We ran LDA on the (111) surface of Fe (Fm-3m) (5.9 Å film) (remark: doubtful) and found that its surface energy is 3.49 J/m². Measurements on Fe (phase not stated) find a mean surface energy of 2.1 J/m² (generally measured just below melting point).
When a (100) film of VO2 (about 9 Å thick) is calculated with PBE, the lattice constant a is 2.842 Å, the lattice constant b is 4.584 Å, the mean distance to the nearest neighbour is 1.846 Å and the height between the outermost atoms is 8.895 Å.
When hafnium ruthenium titanium nitride (HfRuTiN<sub>3</sub>) (Imm2, No. 44) is calculated with PBEsol, the volume is 10.6 Å³ per atom.
We ran PBEsol on a (010)-oriented surface of ordered GeS<sub>0.2</sub>Te<sub>0.8</sub> (Cm, No. 8) (8.2 Å thick film) and found that its surface energy is 0.33 J/m².
We ran PBE+D3(BJ)+U on ordered LiZn<sub>0.25</sub>Cd<sub>0.75</sub>As (P-43m, No. 215) and found that its volume is 19.1 Å³ per atom.
When Ta<sub>W</sub> in PtWS<sub>3</sub>Te (P3m1, No. 156) (1 in every 4 substituted) is calculated with rev-vdW-DF2, the lattice constant a is 3.413 Å, the mean distance from the doped site to its 6 nearest neighbours is 2.623 Å and the change in volume per atom is 0.382 %.
When Hf2Ni8As3P (Amm2) is calculated with r2SCAN, the mean distance from P to its 6 nearest neighbours is 2.248 Å.
We ran PBE on a (100)-oriented surface of tin platinum telluride (SnPtTe<sub>4</sub>) (C2/m, No. 12) (10.9 Å thick film) and found that its work function is 4.41 eV.
When CrSi2 (I4/mmm) is calculated with PBE, the density of states within about 0.4 eV of the Fermi level is 0.153 states/eV per atom.
When a (11-20)-oriented surface of titanium phosphide (TiP) (P6<sub>3</sub>/mmc, No. 194) (6.9 Å thick film) is calculated with LDA, the density of states within about 0.2 eV of the Fermi level is 0.678 states/eV per atom.
When Ni<sub>16</sub>V<sub>6</sub>Si<sub>7</sub> G-phase is calculated with LDA, the density of states within about 0.4 eV of the Fermi level is 0.973 states/eV per atom, the spin polarisation near the Fermi level is 16.32 % and the largest spin moment on one atom is 0.787 μB.
When the (11-20) surface of PdTeSe (P3m1) (7.9 Å film) is calculated with r2SCAN, the surface energy is 0.69 J/m².
When a 2D sheet of TiSeTe (P3m1, No. 156) (2L) is calculated with r²SCAN+rVV10, the density of states within about 0.2 eV of the Fermi level is 0.367 states/eV per atom.
When a (11-20)-oriented surface of barium silicide (BaSi<sub>2</sub>) (P6/mmm, No. 191) (6.1 Å thick film) is calculated with PBE (remark: doubtful: it includes the strain energy of another functional's geometry), the surface energy is 0.37 J/m².
We ran PET-OMat-S (machine-learned potential) on Y3HoN4 (Pm-3m) and found that its transverse speed of sound in a polycrystal is 4.187 km/s and its elastic Debye temperature is 561.6 K.
We ran r2SCAN on the (110) surface of Mn2FeNi (P4/mmm) (4.0 Å film) and found that its density of states within about 0.2 eV of the Fermi level is 0.619 states/eV per atom, its spin polarisation near the Fermi level is -45.05 % and its largest spin moment on one atom is 3.875 μB.